compound, system, theory, remark, result
Si–Cl bond cleavage by F⁻ in Si(SiH3)3–Cl (a cluster model of halogen-etched silicon) in aqueous solution, "microsolvated with 1 extra H2O, 1 mol·L⁻¹ etchant, associative (via adduct)", DLPNO-CCSD(T)/CBS//B3LYP-D4 plus ωB97M-V/SMD solvation, "this method missed its lab check; the change with temperature is unreliable; rough, as its top isn't a saddle; with so few waters the barrier may be far off", "log10 of the Eyring rate per bond in s⁻¹ (80 °C, 1 mol/L of etchant) 7.7"
amorphous Ga-Zn oxide (Ga:Zn = 5:1), "Zn atom (neighbours O at 1.90, 1.93, 1.95 and 2.36 Å; H at 1.74 Å; nearest metal Ga at 2.96 Å; 1.74 Å from the defect) at an O vacancy holding two H (charge +1; as two H on metals; the missing O was bonded to 2 Ga and 1 Zn; nearest metals Ga at 1.8 Å, Ga at 2.2 Å, Zn at 2.3 Å, Ga at 2.9 Å and Ga at 3.2 Å)", HSE06 on r2SCAN geometries, a learned potential made the glass; the structure isn't a minimum in HSE06; this form is never the stable one in HSE06, net s spin on the atom (in its PAW sphere) -0.006 electrons; net p spin on the atom (in its PAW sphere) 0.028 electrons; net d spin on the atom (in its PAW sphere) 0.060 electrons